Simulation summary

| compound | symmetry | theory | result |
|---|---|---|---|
| Nb3Ba4O10 | I4/mmm, tetragonal | r2SCAN | plasmonic quality −ε1/ε2 at 633 nm 0.18; sunlight absorbed by an opaque piece 48 % |
| Ni2GaO4 | Fd-3m | r2SCAN+U | plasmonic quality −ε1/ε2 at 633 nm 0.79; sunlight absorbed by an opaque piece 67 %; daylight through a 10 nm film 89 % |